DFT results

monoclinic Ba₂Nb₆O₁₅(TeO₃)₂ (space group C2/m); r²SCAN (remark: has imaginary modes; without LO-TO splitting); top optical phonon 957 cm⁻¹
AgCuCrF6 (space group C2/c); r2SCAN+U (remark: without LO-TO splitting); top optical phonon 579 cm⁻¹
triclinic Co(PF₆)₂ (space group P1̄); r2SCAN+U+rVV10 (remark: without LO-TO splitting); top optical phonon 942 cm⁻¹
Cr₃B₇O₁₃I boracite; r2SCAN+U (remark: without LO-TO splitting); top optical phonon 1224 cm⁻¹
InAsSe3 (space group C2/m); r2SCAN+rVV10 (remark: without LO-TO splitting); top optical phonon 284 cm⁻¹
Nb5O12F (space group Pmma); r²SCAN (remark: has imaginary modes; without LO-TO splitting); top optical phonon 948 cm⁻¹
tetragonal CrSnAsO₆ (space group P4₂nm); r2SCAN+U (remark: without LO-TO splitting); top optical phonon 815 cm⁻¹
GaNbF6 (space group R-3); r²SCAN (remark: has imaginary modes; without LO-TO splitting); top optical phonon 660 cm⁻¹